Compound	Case	Method	Remark	Thermodynamically stable charge state over the entire 1L-WS2 band gap [e]
an O vacancy near the interface of amorphous HfO2 on monolayer WS2	1.1 Å into the amorphous HfO2 from interface 1, at a site bonded to 2 Hf	HISS	one site in one model; shallow levels aren't counted; the defect moves or rebonds away from this site; a lower structure may be missing	2